Computed values

[DFT (r2SCAN)] a-InGaZnO4 (cooling rate 270 K/ps), Ga atom (bonded to 5 O; 3.96 Å from the defect) at an O vacancy holding one H (charge -1; as H on metal; the missing O was bonded to 1 In, 1 Ga and 2 Zn; nearest metals Zn at 1.7 Å, Zn at 1.8 Å, Ga at 1.8 Å, In at 2.6 Å and Zn at 3.3 Å) (remark: such values missed their lab check; a learned potential made the glass; it may ionize in a larger cell; metals trap two of the electrons, and in HSE06 such forms are almost never as stable as charge +1): C_Q(⁷¹Ga) = -8.3 MHz, EFG asymmetry parameter η = 0.35